OH-terminated α-cristobalite SiO₂(101) with 4.9 single Si-OH groups per nm², gain peak (mostly the O-H stretch of weakly hydrogen-bonded OH bonded to Si; the lower in wavenumber of 2 such) in the infrared difference spectrum (after less before, reacting groups only, field normal to the surface, 20 cm-1 line width) of the step O-H* + RuCpEt(CO)2 → O-Ru(C5H5)(CO)2* + C2H6, cell area 1.6 nm² by r2SCAN+rVV10 (remark: such values missed their lab check in r2SCAN+rVV10; the product may have lower forms) => harmonic frequency 3748 cm^-1